First-principles data

Crystal, Symmetry, Method, Result
TaTi2Nb12, I4/m, SevenNet-0 (machine-learned potential), stiffness matrix element C44 3.51 GPa; ω_max(Γ) of the simulation cell 158.7 cm^-1; formation energy referenced to the I4/m phases of TiNb4 and TaNb4 2.175 meV/atom; VRH Poisson's ratio 0.476; aggregate compressional wave velocity VP 4.549 km/s; transverse acoustic velocity vT in polycrystalline form 0.973 km/s
Ti2TaGe2, P4/mbm, PET-OMat-S (machine-learned potential), stiffness matrix element C44 97.71 GPa; VRH Poisson's ratio 0.248; aggregate compressional wave velocity VP 5.602 km/s; transverse acoustic velocity vT in polycrystalline form 3.242 km/s; Debye temperature ΘD from the average sound velocity 422.7 K
AgSbF4, P4/mmm, PBEsol, stiffness matrix element C44 14.39 GPa; VRH Poisson's ratio 0.368; aggregate compressional wave velocity VP 4.428 km/s; transverse acoustic velocity vT in polycrystalline form 2.025 km/s; Debye temperature ΘD from the average sound velocity 279.0 K
Pd7Cu4Ga, P-3m1, PET-OMAD-S (machine-learned potential), stiffness matrix element C44 34.79 GPa; VRH Poisson's ratio 0.408; aggregate compressional wave velocity VP 4.454 km/s; transverse acoustic velocity vT in polycrystalline form 1.754 km/s; Debye temperature ΘD from the average sound velocity 248.9 K
HgZnTe2, P3m1, PBEsol, stiffness matrix element C44 14.78 GPa; VRH Poisson's ratio 0.329; aggregate compressional wave velocity VP 3.117 km/s; transverse acoustic velocity vT in polycrystalline form 1.573 km/s; Debye temperature ΘD from the average sound velocity 166.8 K
Fe3SnGe, R-3m, PET-OMat-S (machine-learned potential), stiffness matrix element C44 48.53 GPa; VRH Poisson's ratio 0.280; aggregate compressional wave velocity VP 4.765 km/s; transverse acoustic velocity vT in polycrystalline form 2.633 km/s; Debye temperature ΘD from the average sound velocity 353.5 K
Mg2Zn3Se4Te, R3m, SevenNet-l3i5 (machine-learned potential), stiffness matrix element C44 14.81 GPa; VRH Poisson's ratio 0.331; aggregate compressional wave velocity VP 4.014 km/s; transverse acoustic velocity vT in polycrystalline form 2.016 km/s; Debye temperature ΘD from the average sound velocity 226.6 K
Ta5V2C7, R-3m, MACE-MPA-0 (machine-learned potential), stiffness matrix element C44 225.6 GPa; VRH Poisson's ratio 0.253